Simulation summary

MACE-MPA-0 (machine-learned potential) gives the (110) surface of tetragonal Pt3Ni2Au [P4/mmm] (7.7 Å thick film) a γ_surf of 1.7 J m-2.
DFT-LDA predicts that the (11-20) surface of KZn4P3 [R-3m] (10.0 Å film) (remark: doubtful: it includes the strain energy of another functional's geometry) has a γ_surf of 0.6 J m-2.
HSE06 hybrid DFT gives the (101) surface of tetragonal Zr4AuGa [P4/mcc] (6.3 Å thick film) (remark: doubtful: it includes the strain energy of another functional's geometry) a γ_surf of 1.7 J m-2.
HSE06 hybrid DFT gives the (010) surface of Ga3Al2NP4 [Cm] (7.5 Å film) a γ_surf of 0.8 J m-2.
DFT (PBEsol) predicts that the (010) surface of monoclinic Ga3AlAs2Sb2 [Cm] (6.3 Å thick film) has a γ_surf of 0.6 J m-2.
r2SCAN+SOC predicts that the (100) surface of orthorhombic BeCdSe2 [Pmn21] (5.8 Å thick film) (remark: doubtful: it includes the strain energy of another functional's geometry) has a γ_surf of 0.4 J m-2.
MACE-MPA-0 (machine-learned potential) gives the (101) surface of CaZn4Al2 [I4/mmm] (12.3 Å film) a γ_surf of 0.7 J m-2.
PET-OMAD-S (machine-learned potential) predicts that the (100) surface of Y2Cu2Ga [Immm] (6.2 Å film) has a γ_surf of 1.3 J m-2.
r2SCAN+SOC gives the (100) surface of monoclinic Hf2Zr2Nb3N7 [C2/m] (9.9 Å thick film) (remark: doubtful: it includes the strain energy of another functional's geometry) a γ_surf of 2.1 J m-2.
vdW-DF gives the (010) surface of Ca2Pd2Bi [C2/c] (11.3 Å film) (remark: doubtful: it includes the strain energy of another functional's geometry) a γ_surf of 0.7 J m-2.
PET-OMat-S (machine-learned potential) predicts that the (100) surface of tetragonal Sr6InAl [I4/mmm] (11.4 Å thick film) has a γ_surf of 0.3 J m-2.
WC gives the (001) surface of monoclinic Zn2WO4 [C2/c] (6.5 Å thick film) (remark: doubtful: it includes the strain energy of another functional's geometry) a γ_surf of 1.0 J m-2.
EAM (force field) gives the (110) surface of tetragonal Ag2Al [P4/nmm] (8.1 Å thick film) a γ_surf of 1.0 J m-2.
HSE06 hybrid DFT gives the (110) surface of TiIrCuAl [F-43m] (8.5 Å film) (remark: doubtful: it includes the strain energy of another functional's geometry) a γ_surf of 1.9 J m-2.
r2SCAN+D3(BJ)-ATM predicts that the (100) surface of KNa4I5 [Immm] (4.6 Å film) has a γ_surf of 0.3 J m-2.
DFT-LDA predicts that the (10-10) surface of trigonal Zr8NO2 [P-3m1] (17.5 Å thick film) (remark: doubtful: it includes the strain energy of another functional's geometry) has a γ_surf of 1.8 J m-2.